Simulation summary

| Compound | Space group | Method | Remark | Highest zone-center phonon [cm-1] |
|---|---|---|---|---|
| Pt2Pd4In | C2/m | PBEsol | without LO-TO splitting | 205 |